## ZnInGaO4 [R3m, No. 160], tin at the gallium position, ordered model, q = +1, n_def = 1×10²⁰ cm⁻³, without phonon-carrier scattering
HSE06 (partly with r²SCAN force constants) + T-matrix and Boltzmann transport results
remark: the same calculation in r2SCAN missed its lab check on dopants that give free carriers; the defect's scattering is probably a little low; the real, disordered material conducts heat much less well
mean defect-induced phonon scattering rate at 0.5 THz: 0.0052 ns⁻¹
mean defect-induced phonon scattering rate at 1 THz: 0.089 ns⁻¹
mean defect-induced phonon scattering rate at 1.5 THz: 0.53 ns⁻¹
mean defect-induced phonon scattering rate at 2 THz: 2.0 ns⁻¹
mean defect-induced phonon scattering rate at 3 THz: 23 ns⁻¹
mean defect-induced phonon scattering rate at 4 THz: 27 ns⁻¹

## (2,4-dimethylpentadienyl)(ethylcyclopentadienyl)ruthenium adsorbed on amorphous SiO2 with 4.1 OH per nm², molecularly adsorbed at 0.69 per nm²
HSE06-D3//r²SCAN+rVV10 results
remark: the same calculation in r2SCAN+rVV10 missed its lab check; one small patch, and a learned potential made the glass; the surface is metastable, as it has a lower form
electronic adsorption energy ΔE_ads, exothermic negative: -1.32 eV